DFT results

r2SCAN run on monoclinic C5 Mo6 in C2/m finished: a-axis length = 5.363 angstrom, cell length b = 9.375 angstrom, c = 5.310 angstrom, density = 8.406 g/cm^3, ⟨d_NN⟩ = 2.066 angstrom, ∠(a, c) of the conventional cell = 109.8 deg